formula & space group & system & functional & remark & result \\
\hline
RuNiCu5Al & No. 25 & at 8 GPa & DFT-r2SCAN & - & near-Fermi-level density of states (DOS, window half-width ≈ 0.2 eV) 0.699 states/eV per atom \\
Ag4Sn & No. 166 & - & DFT-HSE06 & - & near-Fermi-level density of states (DOS, window half-width ≈ 0.2 eV) 0.273 states/eV per atom \\
RuMo3 & No. 11 & - & SCAN & - & near-Fermi-level density of states (DOS, window half-width ≈ 0.2 eV) 0.824 states/eV per atom \\
CoGe (cobalt monogermanide) & No. 194 & - & MS2 & - & near-Fermi-level density of states (DOS, window half-width ≈ 0.2 eV) 0.469 states/eV per atom \\
V2Al & No. 69 & - & DFT (LDA) & - & near-Fermi-level density of states (DOS, window half-width ≈ 0.2 eV) 0.884 states/eV per atom; average band velocity magnitude at EF 2.954 10⁵ m/s \\
FeCo5Ga2 & I4/mmm & - & DFT-r2SCAN & - & near-Fermi-level density of states (DOS, window half-width ≈ 0.2 eV) 0.527 states/eV per atom; spin polarisation of the electronic states near the Fermi level -40.06 %; maximum local spin moment 3.010 μ_B \\
Pd2Ni & P-3m1 & - & DFT-PBEsol & - & near-Fermi-level density of states (DOS, window half-width ≈ 0.2 eV) 1.599 states/eV per atom; average band velocity magnitude at EF 2.791 10⁵ m/s; spin polarisation of the electronic states near the Fermi level -70.43 %; Voigt–Reuss–Hill shear modulus 77.45 GPa; aggregate Young's modulus Y (VRH) 206.3 GPa; elastic stiffness constant C11 318.8 GPa \\
Fe5Co2Ni & No. 35 & +2% uniaxial strain along [100] & DFT-PBEsol & - & near-Fermi-level density of states (DOS, window half-width ≈ 0.2 eV) 1.162 states/eV per atom; spin polarisation of the electronic states near the Fermi level -33.94 %; maximum local spin moment 2.393 μ_B; E_strain 1.021 meV/atom; uniaxial normal stress (compression negative) 1.373 GPa \\
Mo4TaN4 & No. 87 & - & optB88-vdW & - & near-Fermi-level density of states (DOS, window half-width ≈ 0.2 eV) 0.316 states/eV per atom \\
Pd2S3 & R-3m & - & optB88-vdW & - & near-Fermi-level density of states (DOS, window half-width ≈ 0.2 eV) 0.581 states/eV per atom; Voigt–Reuss–Hill shear modulus 33.04 GPa; aggregate Young's modulus Y (VRH) 86.76 GPa; elastic stiffness constant C11 133.2 GPa; elastic stiffness constant C12 68.64 GPa; elastic stiffness constant C13 54.29 GPa \\
SrPt2SiGe & I4mm & - & DFT-HSE06 & - & near-Fermi-level density of states (DOS, window half-width ≈ 0.2 eV) 0.412 states/eV per atom \\
Pb3SiC & No. 46 & - & DFT-r2SCAN & - & near-Fermi-level density of states (DOS, window half-width ≈ 0.2 eV) 0.278 states/eV per atom \\
BaIrPtS6 & P312 & - & LAK & - & near-Fermi-level density of states (DOS, window half-width ≈ 0.2 eV) 0.883 states/eV per atom \\
Mo2RhPt & No. 65 & +2.25% shear strain between [100] and [010] & LAK & - & near-Fermi-level density of states (DOS, window half-width ≈ 0.2 eV) 0.664 states/eV per atom; average band velocity magnitude at EF 5.007 10⁵ m/s; E_strain 4.164 meV/atom; shearing stress 3.885 GPa \\
Ba2TiSTe2Se & Immm & - & DFT-r2SCAN & - & near-Fermi-level density of states (DOS, window half-width ≈ 0.2 eV) 0.130 states/eV per atom \\
Ca2MgAg4Zn3 & P-4m2 & - & DFT-r2SCAN & - & near-Fermi-level density of states (DOS, window half-width ≈ 0.2 eV) 0.412 states/eV per atom \\
NbV2Sb & No. 40 & - & AM05 & - & near-Fermi-level density of states (DOS, window half-width ≈ 0.2 eV) 0.649 states/eV per atom \\
ordered Hf0.5Ti0.5VN & No. 6 & - & DFT-PBEsol & doubtful: the cell's symmetry or starting geometry may have kept it from a lower structure & near-Fermi-level density of states (DOS, window half-width ≈ 0.2 eV) 0.706 states/eV per atom \\
LaAlO & No. 129 & - & DFT-HSE06 & - & near-Fermi-level density of states (DOS, window half-width ≈ 0.2 eV) 0.384 states/eV per atom \\
MoTi2C & No. 63 & - & WC & - & near-Fermi-level density of states (DOS, window half-width ≈ 0.2 eV) 0.687 states/eV per atom \\
Ti3Mo2Al & No. 123 & at 12 GPa & DFT (LDA) & - & near-Fermi-level density of states (DOS, window half-width ≈ 0.2 eV) 0.984 states/eV per atom \\
La2YSnSb & No. 26 & - & DFT-PBEsol & - & near-Fermi-level density of states (DOS, window half-width ≈ 0.2 eV) 0.412 states/eV per atom \\
Co2Al2Si & No. 164 & - & r2SCAN+SOC & - & near-Fermi-level density of states (DOS, window half-width ≈ 0.2 eV) 0.589 states/eV per atom \\
TiGe3 & No. 63 & - & DFT-r2SCAN & - & near-Fermi-level density of states (DOS, window half-width ≈ 0.2 eV) 0.341 states/eV per atom; Voigt–Reuss–Hill shear modulus 66.40 GPa; aggregate Young's modulus Y (VRH) 164.3 GPa; Poisson's ratio (Voigt–Reuss–Hill average) 0.237; longitudinal wave speed cL in a polycrystal 5.410 km/s; speed of sound (shear waves, polycrystal) 3.176 km/s \\